We ran r2SCAN meta-GGA on rutile HfO2 (remark: doubtful: it includes the strain energy of another functional's geometry) and found that its energy per atom referenced to the Pca21 structure is 21.07 meV atom⁻¹.